Computed values

Within r2SCAN meta-GGA, the (001) surface plane of Ca2Ga2Se2S3 (space group No. 61) is found to have a surface formation energy of 0.3 J m⁻².
1L-InSe/1L-In2Se3-down was studied in HSE06 with r²SCAN's spin-orbit shift, where its calculated Eg(In2Se3-down) equals 1.50 eV and its calculated Eg(InSe) equals 2.39 eV.
a TiN (100)/YF3 (010) stack was studied in r²SCAN+rVV10 (remark: this method failed a lab check: work of separation), where its ideal work of separation equals 0.461 J m⁻².
Within r²SCAN+rVV10, a hexagonal CdSe (10-10)/SnO2 (110) stack is found to have an ideal work of separation of 1.19 J m⁻², a minimum distance across the interface d_min of 2.18 angstrom and an interfacial dipole shift of -0.909 eV.